Computed values

Formula; Case; Method; Remark; Result
gaseous RuO2(OH)2; name: dihydroxodioxoruthenium; ωB97M-V//ωB97X-D3(BJ); "not checked against measurements; unsure, as CCSD(T) disagrees; the double hybrid and the other functionals disagree"; vertical ionization energy 10.68 eV
gaseous Ge(NHMe)4; name: tetrakis(methylamino)germane; r2SCAN-D4//ωB97X-D3(BJ); not checked against measurements; "vertical ionization energy 7.37 eV; adiabatic ionization energy 7.34 eV"
gaseous NbCl5(NH3); name: amminepentachloroniobium; B2GP-PLYP-D3(BJ)//ωB97X-D3(BJ); not checked against measurements; "vertical ionization energy 10.52 eV; adiabatic ionization energy 9.66 eV; vertical electron affinity 2.42 eV; adiabatic electron affinity 2.77 eV; anion vertical detachment energy 2.97 eV"
gaseous InOBr; name: bromooxoindium; r2SCAN-D4//ωB97X-D3(BJ); not checked against measurements; "vertical ionization energy 9.45 eV; adiabatic ionization energy (the cation is rearranged) 8.82 eV; vertical electron affinity 1.09 eV; adiabatic electron affinity 2.19 eV; anion vertical detachment energy 3.11 eV"
gaseous Mo(CO)4(PF3); name: tetracarbonyl(trifluorophosphine)molybdenum; B2GP-PLYP-D3(BJ)//ωB97X-D3(BJ); not checked against measurements; "vertical ionization energy 8.74 eV; adiabatic ionization energy 8.46 eV; vertical electron affinity 1.88 eV; adiabatic electron affinity 2.16 eV; anion vertical detachment energy 2.42 eV"
gaseous Zn(NEtMe); name: (ethylmethylamido)zinc; r2SCAN-D4//ωB97X-D3(BJ); not checked against measurements; "vertical ionization energy 7.25 eV; vertical electron affinity 1.09 eV; adiabatic electron affinity 1.32 eV; anion vertical detachment energy 1.59 eV"
gaseous TeOF4; name: tetrafluorooxotellurium; ωB97M-V//ωB97X-D3(BJ); not checked against measurements; "vertical ionization energy 12.74 eV; adiabatic ionization energy 11.88 eV; vertical electron affinity 2.26 eV; anion vertical detachment energy 5.20 eV"
gaseous WI; name: tungsten monoiodide; r2SCAN-D4//ωB97X-D3(BJ); "not checked against measurements; includes a large, rough spin-orbit shift"; "vertical ionization energy 7.67 eV; adiabatic ionization energy 7.63 eV"
gaseous RhH; name: rhodium monohydride; r2SCAN-D4//ωB97X-D3(BJ); not checked against measurements; "vertical ionization energy 8.70 eV; adiabatic ionization energy 8.69 eV; vertical electron affinity 0.91 eV; adiabatic electron affinity 0.91 eV; anion vertical detachment energy 0.91 eV"
gaseous Ru(OMe)2; name: dimethoxoruthenium; r2SCAN-D4//ωB97X-D3(BJ); not checked against measurements; "vertical ionization energy 7.83 eV; vertical electron affinity 1.22 eV; adiabatic electron affinity 1.35 eV; anion vertical detachment energy 1.49 eV"
gaseous GaBr3(SMe2); name: tribromo(dimethyl sulfide)gallium; r2SCAN-D4//ωB97X-D3(BJ); not checked against measurements; "vertical ionization energy 9.27 eV; adiabatic ionization energy 9.11 eV; adiabatic electron affinity (the anion is in loosely held pieces) 1.25 eV; anion vertical detachment energy (the anion is in loosely held pieces) 3.42 eV"
gaseous TaCl3; name: tantalum trichloride; r2SCAN-D4//ωB97X-D3(BJ); "not checked against measurements; a ground state's spin is unsure"; "vertical ionization energy 7.60 eV; adiabatic ionization energy 7.49 eV; vertical electron affinity 1.04 eV; adiabatic electron affinity 1.28 eV; anion vertical detachment energy 1.75 eV"